α-germanium, S_Ge by r²SCAN with HSE06 band edges (remark: an unsure finite-size correction; such peaks were too low in GaN; this method missed its lab check on levels) => free-to-bound emission peak (radiative hole capture, initial q = 0) 0.33 eV
baddeleyite-type hafnia, H_O, substitutional on Wyckoff letter e (multiplicity 4), CN(Hf) = 3, CN(O) = 1, overall mean neighbour distance 2.19 Å by r²SCAN with HSE06 band edges + a polaron self-interaction correction (remark: a charge may not be stable; such peaks were too low in GaN; this method missed its lab check on levels) => free-to-bound emission peak (radiative hole capture, initial q = 0) 4.14 eV
rutile (titanium dioxide), H_i by r²SCAN with HSE06 band edges + a polaron self-interaction correction (remark: such peaks were too low in GaN; not checked against measurements) => free-to-bound emission peak (radiative hole capture, initial q = 0) 2.55 eV
2H-WS2 (space group P63/mmc), K on W's site by r²SCAN+rVV10 with HSE06 band edges (remark: not converged with the cell's size; a lower state may be missing; such peaks were too low in GaN) => free-to-bound emission peak (radiative hole capture, initial q = -2) 0.79 eV
zincblende zinc selenide, Ti_Zn by r²SCAN with HSE06 band edges (remark: such peaks were too low in GaN; this method missed its lab check on levels) => free-to-bound emission peak (radiative hole capture, initial q = 0) 1.17 eV
tetragonal magnesium fluoride, C_i by r²SCAN with HSE06 band edges (remark: a lower state may be missing; such peaks were too low in GaN) => free-to-bound emission peak (radiative hole capture, initial q = -1) 5.24 eV
monoclinic gallium(III) oxide, Bi_Ga, 4i Wyckoff site, 6 O neighbours, mean distance 2.00 Å by r²SCAN with HSE06 band edges (remark: such peaks were too low in GaN) => free-to-bound emission peak (radiative hole capture, initial q = 0) 1.25 eV
HfZrO4 (space group Cmmm), Y on Hf's site by r²SCAN with HSE06 band edges + a polaron self-interaction correction (remark: such peaks were too low in GaN; this method missed its lab check on levels) => PL peak position for radiative electron capture by the 0 charge state 3.44 eV
3C-silicon carbide, Cu_Si by r²SCAN with HSE06 band edges (remark: such peaks were too low in GaN; this method missed its lab check on levels) => free-to-bound emission peak (radiative hole capture, initial q = -1) 1.36 eV
zincblende aluminum phosphide, Fe_Al by r²SCAN with HSE06 band edges (remark: such peaks were too low in GaN; this method missed its lab check on levels) => free-to-bound emission peak (radiative hole capture, initial q = -1) 1.42 eV
alpha-quartz silica, Cr_Si by r²SCAN with HSE06 band edges (remark: such peaks were too low in GaN; this method missed its lab check on levels) => free-to-bound emission peak (radiative hole capture, initial q = -1) 3.65 eV
B-tantala (space group #15), Ag_i by r²SCAN with HSE06 band edges (remark: a lower state may be missing; such peaks were too low in GaN) => PL peak position for radiative electron capture by the +2 charge state 2.11 eV